rev-vdW-DF2 run on isolated Ag adatom on the bare TaC(100) surface (remark: the same calculation in r2SCAN+rVV10 missed its lab check on barriers) finished: lowest hopping diffusion barrier = 0.075 eV